Calculated properties

CsYbInSe₃ (space group Cmcm, no. 63) by r2SCAN+rVV10 → plasma energy ħω_p 1.11 eV, vF,rms 1.55 ×10⁵ m/s, product of resistivity and mean free path 115 ×10⁻¹⁶ Ω m², plasma frequency along the direction where it is lowest 0.29 eV, largest principal plasma frequency 1.65 eV, resistivity scaling figure of merit ρλ for the best axis 50.8 ×10⁻¹⁶ Ω m²
CePdIn₅ (space group P4/mmm, no. 123) by DFT-r2SCAN → plasma energy ħω_p 4.23 eV, vF,rms 5.60 ×10⁵ m/s, product of resistivity and mean free path 16.5 ×10⁻¹⁶ Ω m², plasma frequency along the direction where it is lowest 3.34 eV, largest principal plasma frequency 4.61 eV, resistivity scaling figure of merit ρλ for the best axis 14.4 ×10⁻¹⁶ Ω m²
Ba₂Pd₄GaSb₃ (space group P-4m2, no. 115) by DFT-r2SCAN → plasma energy ħω_p 4.06 eV, vF,rms 5.19 ×10⁵ m/s, product of resistivity and mean free path 16.4 ×10⁻¹⁶ Ω m², plasma frequency along the direction where it is lowest 2.57 eV, largest principal plasma frequency 4.63 eV, resistivity scaling figure of merit ρλ for the best axis 12.7 ×10⁻¹⁶ Ω m²
Sr2Pt4Zn3Sb (space group P-4m2) by DFT-r2SCAN → plasma energy ħω_p 4.16 eV, vF,rms 6.52 ×10⁵ m/s, product of resistivity and mean free path 19.5 ×10⁻¹⁶ Ω m², plasma frequency along the direction where it is lowest 2.81 eV, largest principal plasma frequency 4.69 eV, resistivity scaling figure of merit ρλ for the best axis 15.7 ×10⁻¹⁶ Ω m²
Mn₃Nb(PO₄)₆ (space group R3, no. 146) by r2SCAN+U → plasma energy ħω_p 0.33 eV, vF,rms 0.34 ×10⁵ m/s, product of resistivity and mean free path 175 ×10⁻¹⁶ Ω m², plasma frequency along the direction where it is lowest 0.27 eV, largest principal plasma frequency 0.41 eV, resistivity scaling figure of merit ρλ for the best axis 119 ×10⁻¹⁶ Ω m²
HfZr₃Fe₄ (space group P4/mmm, no. 123) by DFT-r2SCAN → plasma energy ħω_p 3.73 eV, vF,rms 4.61 ×10⁵ m/s, product of resistivity and mean free path 17.4 ×10⁻¹⁶ Ω m², plasma frequency along the direction where it is lowest 3.22 eV, largest principal plasma frequency 3.96 eV, resistivity scaling figure of merit ρλ for the best axis 15.4 ×10⁻¹⁶ Ω m²
ZrMnNi₄ (space group F-43m, no. 216) by DFT-r2SCAN → plasma energy ħω_p 3.25 eV, vF,rms 3.00 ×10⁵ m/s, product of resistivity and mean free path 15.5 ×10⁻¹⁶ Ω m², spin polarization of the current -2 %
BaNiZn₂ (space group Cmcm, no. 63) by DFT-r2SCAN → plasma energy ħω_p 4.07 eV, vF,rms 4.97 ×10⁵ m/s, product of resistivity and mean free path 16.2 ×10⁻¹⁶ Ω m², plasma frequency along the direction where it is lowest 2.65 eV, largest principal plasma frequency 4.81 eV, resistivity scaling figure of merit ρλ for the best axis 11.4 ×10⁻¹⁶ Ω m²